PET-OMat-S (machine-learned potential) gives a neutral Ag vacancy (4-fold site) in BaAg2GaGe (P4/nmm) (30-atom cell, from the pure elements) a defect formation enthalpy ΔHf of 1.0 eV. rev-vdW-DF2 predicts that SnSeCNF (#62) has a conduction-band effective mass of 0.63 mₑ. r2SCAN+rVV10 gives As_Se (next to 3 Zr) in ZrSn3S6Se2 (#156) (1 out of 6) a ΔE_sub of 2.5 eV. HSE12s gives the (001) surface of TaIr (Pmma) (14.4 Å film) a theoretical band-gap energy of 0.0 eV. HSEsol+SOC gives Ni2AlSiGe2 (#1) (remark: doubtful: it includes the strain energy of another functional's geometry) a ΔH_mix relative to Ni2AlGe3 (C2221) and Ni2AlSi3 (C2221) of 9.029 meV/atom. mBEEF predicts that an ultrathin sheet of HgGaTeI (#156) (2-layer stack) (remark: doubtful) has an ionisation energy of 5.2 eV. r²SCAN gives an ultrathin sheet of CoAsO4 (#12) (1L nanosheet) a theoretical minimum direct band gap of 2.050 eV. r²SCAN gives SnTe3(100) (#129) (film 8.8 angstroms in thickness) (remark: doubtful: the cells may differ in a second way, such as a distortion that only some of them made, so their differences needn't come from the stated change) a surface energy σ of 0.2 J m-2.